{"formula": "C5Ta6", "sg": "R-3m, no. 166", "xc": "Meep, on r2SCAN+D4", "wire-grid extinction ratio at 248 nm [dB]": 38.9, "wire-grid transmittance at 248 nm [%]": 42}
{"formula": "Pm3Zn2", "sg": "P4/mmm, no. 123", "xc": "DFT (r2SCAN)", "remark": "4f moments left out; the magnetic order is undecided", "largest atomic moment [μB]": 0.08, "magnetisation [T]": 0.01, "size of the spin polarisation at Fermi level [%]": 0.00, "lead of parallel spins over the best other order [meV per magnetic atom]": 1}
{"formula": "MnP-type GeNi", "xc": "phonons alone in r2SCAN, at 300 K", "mean free path of electrons at 300 K in r2SCAN, with any correction for spin-orbit coupling [nm]": 12.9, "phonon-limited resistivity at 300 K in r2SCAN, with any correction for spin-orbit coupling [μΩ cm]": 10.98}
{"formula": "CsCu3Se3", "sg": "Pm-3n, no. 223", "xc": "DFT (r2SCAN)", "bulk modulus [GPa]": 59}
{"formula": "rutile O2Sn", "xc": "phonons at Γ and the response to a field (r2SCAN)", "static permittivity, as AMSET was given it": 11.2, "polar phonon's effective energy [meV]": 70}
{"formula": "AsCsSb", "sg": "C2/m, no. 12", "xc": "a fit to the RPA's screening (on r2SCAN's bands)", "inverse range of the screening [Å⁻¹]": 1.11}
{"formula": "LiSnY", "sg": "F-43m, no. 216", "case": "temperature: 300", "xc": "Boltzmann equation in PET-MAD, on a structure that the potential relaxed and DFT didn't", "mean lattice thermal conductivity at 300 K by the Boltzmann equation in a learned potential [W/(m K)]": 14.60, "lattice thermal conductivity in its best direction at 300 K by the Boltzmann equation in a learned potential [W/(m K)]": 14.60, "lattice thermal conductivity in its worst direction at 300 K by the Boltzmann equation in a learned potential [W/(m K)]": 14.60, "ratio of the best direction's lattice thermal conductivity to the worst's at 300 K by the Boltzmann equation in a learned potential": 1.00, "mean lattice thermal conductivity with one isotope of each element at 300 K by the Boltzmann equation in a learned potential [W/(m K)]": 14.96, "mean width of the phonons, as a share of their frequency, at 300 K by the Boltzmann equation in a learned potential [%]": 1.00}
{"formula": "CoCsS3Tm", "sg": "Cmcm, no. 63", "xc": "r2SCAN+rVV10", "volume [Å³ per atom]": 26}